| formula | symmetry | functional | result |
|---|---|---|---|
| Mg2CdZn2Te5 | I-4m2 | r2SCAN+rVV10 | rms displacement along one axis at 298 K (Mg) 0.136 Å; rms displacement along one axis at 298 K (Cd) 0.141 Å; rms displacement along one axis at 298 K (Zn) 0.134 Å; rms displacement along one axis at 298 K (Te) 0.119 Å |
| NiRh2S4 | Fd-3m | DFT (r2SCAN) | rms displacement along one axis at 298 K (Ni) 0.077 Å; rms displacement along one axis at 298 K (Rh) 0.072 Å; rms displacement along one axis at 298 K (S) 0.076 Å |
| CrVO4-type InVO4 | - | DFT (r2SCAN) | rms displacement along one axis at 298 K (In) 0.076 Å; rms displacement along one axis at 298 K (V) 0.071 Å; rms displacement along one axis at 298 K (O) 0.094 Å |
| SrYAgTe3 | Pnma | r2SCAN+rVV10 | rms displacement along one axis at 298 K (Ag) 0.140 Å; rms displacement along one axis at 298 K (Sr) 0.123 Å; rms displacement along one axis at 298 K (Y) 0.104 Å; rms displacement along one axis at 298 K (Te) 0.108 Å |
| La2IrIn8 | P4/mmm | DFT (r2SCAN) | rms displacement along one axis at 298 K (La) 0.078 Å; rms displacement along one axis at 298 K (Ir) 0.079 Å; rms displacement along one axis at 298 K (In) 0.105 Å |
| K2ScSi4O10F | I4/m | DFT (r2SCAN) | rms displacement along one axis at 298 K (K) 0.120 Å; rms displacement along one axis at 298 K (Sc) 0.070 Å; rms displacement along one axis at 298 K (Si) 0.073 Å; rms displacement along one axis at 298 K (O) 0.110 Å; rms displacement along one axis at 298 K (F) 0.133 Å |
| Y2Ni2Ga | Immm | DFT (r2SCAN) | rms displacement along one axis at 298 K (Y) 0.092 Å; rms displacement along one axis at 298 K (Ni) 0.097 Å; rms displacement along one axis at 298 K (Ga) 0.088 Å |
| CaI2·2H2O | C2/m | r2SCAN+rVV10 | rms displacement along one axis at 298 K (Ca) 0.171 Å; rms displacement along one axis at 298 K (O) 0.236 Å; rms displacement along one axis at 298 K (H) 0.291 Å; rms displacement along one axis at 298 K (I) 0.188 Å |
| YAlS3 | Pnma | DFT (r2SCAN) | rms displacement along one axis at 298 K (Y) 0.091 Å; rms displacement along one axis at 298 K (Al) 0.092 Å; rms displacement along one axis at 298 K (S) 0.086 Å |
| Y2B3C2 | Cmmm | DFT (r2SCAN) | rms displacement along one axis at 298 K (Y) 0.064 Å; rms displacement along one axis at 298 K (B) 0.076 Å; rms displacement along one axis at 298 K (C) 0.071 Å |
| InGaIrO6 | P-31c | DFT (r2SCAN) | rms displacement along one axis at 298 K (In) 0.065 Å; rms displacement along one axis at 298 K (Ga) 0.068 Å; rms displacement along one axis at 298 K (Ir) 0.053 Å; rms displacement along one axis at 298 K (O) 0.074 Å |
| K2CoSe2 | Ibam | r2SCAN+rVV10 | rms displacement along one axis at 298 K (K) 0.151 Å; rms displacement along one axis at 298 K (Co) 0.123 Å; rms displacement along one axis at 298 K (Se) 0.134 Å |
| SmCoGe2 | Cmcm | DFT (r2SCAN) | rms displacement along one axis at 298 K (Sm) 0.078 Å; rms displacement along one axis at 298 K (Co) 0.080 Å; rms displacement along one axis at 298 K (Ge) 0.083 Å |
| ErBi2O4Br | P4/mmm | DFT (r2SCAN) | rms displacement along one axis at 298 K (Er) 0.076 Å; rms displacement along one axis at 298 K (Bi) 0.074 Å; rms displacement along one axis at 298 K (O) 0.084 Å; rms displacement along one axis at 298 K (Br) 0.120 Å |
| Ba4ZrO6 | R-3c | DFT (r2SCAN) | rms displacement along one axis at 298 K (Ba) 0.097 Å; rms displacement along one axis at 298 K (Zr) 0.072 Å; rms displacement along one axis at 298 K (O) 0.101 Å |
| Ba4Au3Si20 | Pm-3n | DFT (r2SCAN) | rms displacement along one axis at 298 K (Ba) 0.117 Å; rms displacement along one axis at 298 K (Au) 0.082 Å; rms displacement along one axis at 298 K (Si) 0.082 Å |
| CuI | P-3m1 | r2SCAN+rVV10 | rms displacement along one axis at 298 K (Cu) 0.167 Å; rms displacement along one axis at 298 K (I) 0.135 Å |
| ZnBeTe2 | I-42d | r2SCAN+rVV10 | rms displacement along one axis at 298 K (Zn) 0.110 Å; rms displacement along one axis at 298 K (Be) 0.106 Å; rms displacement along one axis at 298 K (Te) 0.091 Å |
| Mn2FeGe5 | P-4n2 | DFT (r2SCAN) | rms displacement along one axis at 298 K (Mn) 0.071 Å; rms displacement along one axis at 298 K (Fe) 0.070 Å; rms displacement along one axis at 298 K (Ge) 0.088 Å |
| CaCoF6 | R-3 | r2SCAN+U | rms displacement along one axis at 298 K (Ca) 0.132 Å; rms displacement along one axis at 298 K (Co) 0.108 Å; rms displacement along one axis at 298 K (F) 0.156 Å |
| BaLa2Se4 | Pnma | r2SCAN+rVV10 | rms displacement along one axis at 298 K (Ba) 0.103 Å; rms displacement along one axis at 298 K (La) 0.095 Å; rms displacement along one axis at 298 K (Se) 0.101 Å |
| GaO | P41212 | DFT (r2SCAN) | rms displacement along one axis at 298 K (Ga) 0.082 Å; rms displacement along one axis at 298 K (O) 0.103 Å |
| Mn3B7O13F boracite | - | r2SCAN+U | rms displacement along one axis at 298 K (Mn) 0.078 Å; rms displacement along one axis at 298 K (B) 0.063 Å; rms displacement along one axis at 298 K (O) 0.068 Å; rms displacement along one axis at 298 K (F) 0.104 Å |
| La4MnOSe6 | P63mc | DFT (r2SCAN) | rms displacement along one axis at 298 K (La) 0.112 Å; rms displacement along one axis at 298 K (Mn) 0.122 Å; rms displacement along one axis at 298 K (O) 0.093 Å; rms displacement along one axis at 298 K (Se) 0.107 Å |